DFT results

According to HSE, β-manganese dioxide has a calculated least direct gap of 2.20 eV and a density of 5.30 g/cm³. As measured, it has a band gap of 0.25 eV (pyrolusite) and a density of 5.026 g/cm³ (pyrolusite, given as specific gravity).

At the HSE level, AcMgAgBiAs (space group P3m1, #156) shows a calculated least direct gap of 0.88 eV.

At the HSEsol level, vanadium monoxide (space group Pmmn, #59) shows a calculated least direct gap of 3.30 eV, a density of 5.85 g/cm³ and an energy above competing phases of -55 meV/atom. Experiment gives VO (rock-salt, Fm-3m) a density of 5.758 g/cm³ (287 K).

According to r²SCAN+rVV10, OsSbTe (space group P21/c, #14) has a calculated least direct gap of 1.32 eV.

According to r²SCAN+rVV10, Ni2Cr2Se5 (space group C2/m, #12) has a calculated least direct gap of 0.29 eV.

According to r²SCAN, Mg2BeSiBPN6 (space group P1, #1) has a calculated least direct gap of 6.05 eV.

At the r²SCAN level, Ca3LaGaSb4 (space group P21/m, #11) shows a calculated least direct gap of 0.12 eV.

According to HSE, Ga2IrO6 (space group C2, #5) has a calculated least direct gap of 1.43 eV.